a slab model of the orthorhombic Pca21 ZrO₂ (101) surface (free-standing, 8 cation layers) (polar c axis, 1 NH substituting for O per face in a 37 Å² surface cell) was studied in r2SCAN on r2SCAN+rVV10 geometries (remark: not checked against measurements; it may have no barrier to the lower form; sensitive to the arrangement of H; only metastable), where its E_vac at the face with positive polarisation charge referenced to E_vac at the face with negative polarisation charge equals -2.28 eV.
a slab model of the orthorhombic Pca21 HfO₂ (101) surface (free-standing, 8 cation layers) (P ∥ c, 1 × (O → 2 F) per face, 36 Å² cell) was studied in LDA on r2SCAN+rVV10 geometries (remark: not checked against measurements; it may have no barrier to the lower form; only metastable), where its E_vac at the face with positive polarisation charge referenced to E_vac at the face with negative polarisation charge equals -2.12 eV.
Within HSE06 on r2SCAN+rVV10 geometries, a free-standing (001) film of 6 cation layers cut from polar orthorhombic (Pca21) Hf0.5Zr0.5O2 (polar axis c, Hf and Zr in alternate planes, at -1.5% biaxial strain, with 1 × (OH⁻ added on the positive face and H⁺ added on the negative face) per 26 Å² cell) (remark: not checked against measurements; sensitive to the arrangement of H) is found to have an E_vac at the face with positive polarisation charge referenced to E_vac at the face with negative polarisation charge of -0.40 eV.